Computed values

Task: estimate the DFT-r2SCAN result for a (100)-oriented tetragonal Sr₄Ca₅ surface (space group I4/mmm, no. 139) (terminated by a half layer of Sr₂Ca over 2 Ca).
Answer: directionally averaged tensile surface stress 0.2 N/m

Q: What does r2SCAN+rVV10 with HSE06 band edges give for a vacancy on the selenium sublattice (V_Se) in orthorhombic RbAgSe₄ (space group P2₁2₁2₁, no. 19) (4a site at (0.13, 0.68, 0.62)) (remark: further charges may be stable)?
A: The (1−/0) charge transition level above the VBM is 1.48 eV, the (1−/0) charge transition level below the CBM is 0.47 eV, the (2−/1−) charge transition level above the VBM is 1.67 eV and the (2−/1−) charge transition level below the CBM is 0.28 eV.